Simulation summary

LDA run on trigonal Ga2LaPd2Sc (space group P-3m1) finished: DOS near EF (about ±0.2 eV) = 0.731 states/eV per atom
PBEsol run on tetragonal ordered Ba0.5Ca1.5Zn (space group P4mm), on the lattice of BaSr3Zn2 (remark: doubtful) finished: DOS near EF (about ±0.2 eV) = 0.961 states/eV per atom
AM05 run on tetragonal Mg5Ti3 (space group I4/mmm) finished: DOS near EF (about ±0.2 eV) = 1.278 states/eV per atom
OFR2 run on HfNbAsP (space group P-6m2) finished: DOS near EF (about ±0.2 eV) = 0.445 states/eV per atom